crystal & symmetry & system & method & remark & result \\
\hline
spinel magnesium orthogermanate & - & substitutional Bi impurity at the Ge site (BiGe), 1 of 8 replaced & DFT-LDA & doubtful: it includes the strain energy of another functional's geometry & substitution energy 3.50 eV \\
USeO₅ & P2₁/m, No. 11 & - & r2SCAN+D3(BJ)-ATM & - & hole mass (harmonic mean over directions) 2.395 m_e \\
Heusler NbCo2Al & Fm-3m & Sn substituting for Nb, 1 in 8 & DFT (PBEsol) & - & substitution energy 0.84 eV \\
Mg-Ga-Al compound Mg₆Ga₅Al & Immm, No. 71 & neutral vacancy on the Mg sublattice (VMg) (next to 2 Al, 6 Ga and 4 Mg), vs. pure elements, 36 atoms/cell & DFT (r2SCAN) & - & formation energy 0.64 eV \\
Ca$_{4}$IrO$_{6}$ & R$\bar{3}$c, No. 167 & substitutional bismuth impurity at the iridium site, 1/4 substitution & DFT (r2SCAN) & - & lattice constant a 9.401 Å; lattice constant c 11.23 Å; mean distance from the doped site to its 6 nearest neighbours 2.095 Å; change in volume per atom 2.566 % \\
indium & P6₃/m, No. 176 & Pb on a lattice site (PbIn) (8-fold site), 1 of 24 replaced & DFT (r2SCAN) & - & mean distance from the doped site to its 8 nearest neighbours 3.263 Å \\
yttrium bismuth scandium oxide YBi₂ScO₆ & P1, No. 1 & - & OFR2 & doubtful: it includes the strain energy of another functional's geometry & formation energy -2.43 eV per atom \\
LaNi3Si2 & P63/mmc & (10-10) surface, 10.2 Å film & DFT (r2SCAN) & - & work function 4.39 eV \\
Sr-Rh-Au-Ga compound SrRhAuGa₂ & P4/nmm, No. 129 & - & DFT (PBEsol) & without LO-TO splitting & highest zone-center phonon frequency 246 cm⁻¹ \\
Co-Pt-Ni compound CoPt₂Ni & Pmm2, No. 25 & (110) slab, film 8.6 angstroms in thickness & HSEsol & - & work function 5.01 eV \\
Y-Au-Sn compound Y₆Au₅Sn & Cmmm, No. 65 & (010) slab, film 15.2 angstroms in thickness & hybrid DFT (HSE06) & - & work function 3.44 eV \\
Pb₆S₂SeTe₃(010) surface & C2/m, No. 12 & film 6.6 angstroms in thickness & DFT-LDA & doubtful & work function 4.59 eV \\
strontium zinc platinum oxide Sr₃ZnPtO₆ & R3̄c, No. 167 & - & DFT-LDA & - & calculated widest gap near the Fermi level 2.535 eV; calculated gap between filled and empty levels 2.535 eV \\
Nb-W compound Nb₅W₃ & P4/mmm, No. 123 & neutral vacancy on the W sublattice (VW) (site 1 of 2), 32-atom host supercell, Nb-rich regime & DFT (r2SCAN) & - & formation energy 2.65 eV \\
Rb2NaRhBr6 & - & (10-10) film, about 13 Å thick (on the ordered crystal's own axes), with Cs for the outermost Rb & DFT (PBEsol) & - & ionization potential 5.04 eV \\
tungsten titanium molybdenum selenide WTiMo₂Se₈ & Imm2, No. 44 & - & optB88-vdW & - & density of states within about 0.4 eV of the Fermi level 0.333 states/eV per atom \\
Co-Ni-Cu-Al compound CoNi₂Cu₂Al₅ & P4mm, No. 99 & substitutional Zn impurity at the Cu site (ZnCu) (next to 8 Al, 5 Cu and 1 Ni), 1 of 8 replaced & MACE-MPA-0 (machine-learned potential) & - & substitution energy 0.78 eV \\
AlInB₂Sb₃As & Cm, No. 8 & - & r2SCAN+rVV10 & - & volume 23.1 Å³ per atom \\
Pt3Al & P4/mbm & Y substituting for Pt (site 2 of 3), 1 in 24 & r2SCAN+D3(BJ) & - & substitution energy -1.39 eV \\
Ag₃GeS₄ & I4̄2m, No. 121 & - & DFT (PBEsol) & - & density of states within about 0.4 eV of the Fermi level 0.509 states/eV per atom \\
W-Mo-Ir-Pt compound WMo₅Ir₄Pt₂ & Pmm2, No. 25 & neutral vacancy on the Mo sublattice (VMo) (site 1 of 5), simulation box of 48 atoms & hybrid DFT (HSE06) & - & density of states within about 0.4 eV of the Fermi level 0.561 states/eV per atom \\
Ca3RuFe2O9 & P-3m1 & - & DFT (PBEsol) & - & calculated band gap 0.00 eV \\
FeW3 & Fm-3m & (110) surface, 4.4 Å film & DFT (PBEsol) & - & density of states within about 0.2 eV of the Fermi level 1.172 states/eV per atom; spin polarisation near the Fermi level 20.97 % \\
Rb2LiVS4 & Fddd & (010) surface, 9.8 Å film & HISS & - & calculated band gap 2.29 eV \\
scandium indium chromium oxide ScInCrO₆ & Fmm2, No. 42 & - & hybrid DFT (HSE06) & - & onset of strong absorption (10 per μm) 3.689 eV; reflectance at 589 nm 16.45 %; refractive index at 589 nm 2.365; extinction coefficient at 589 nm 0.000; refractive index at 193 nm 2.146; extinction coefficient at 193 nm 1.088 \\
Ni-Au compound NiAu₂ & I4/mmm, No. 139 & substitutional Ag impurity at the Au site (AgAu), 1 of 18 replaced & DFT (PBEsol) & - & density of states within about 0.4 eV of the Fermi level 1.166 states/eV per atom \\
Li3CuCl4 & R3m & - & r2SCAN+D3(BJ) & - & hole mass (harmonic mean over directions) 1.681 m_e \\
ZrCuGe & Pnma & (001) surface, 7.3 Å film & DFT (PBEsol) & - & work function 3.54 eV \\
Ag₂Zn₂AlGaTe₆ & P1, No. 1 & - & DFT (r2SCAN) & - & energy of mixing from AgZnGaTe3 and AgZnAlTe3 in the Cm structure 0.239 meV/atom \\
Ru-Rh-Co compound RuRh₂Co & P4/mmm, No. 123 & - & DFT (PBEsol) & - & elastic constant C12 107.4 GPa; elastic constant C13 200.6 GPa; elastic constant C33 420.4 GPa; elastic constant C44 210.7 GPa; largest spin moment on one atom 1.663 μB; Poisson's ratio (Hill average) 0.247 \\
Mg-Ir-Rh compound Mg₄IrRh₃ & R3̄m, No. 166 & neutral Ir-on-Mg antisite defect (IrMg) (next to 3 Ir and 5 Rh), vs. pure elements, 32 atoms/cell & MS0 & doubtful: it includes the strain energy of another functional's geometry & formation energy 0.76 eV \\
Hf2TiSnZn2N2 & Amm2 & - & PBEsol+DMFT & - & calculated band gap 0.00 eV \\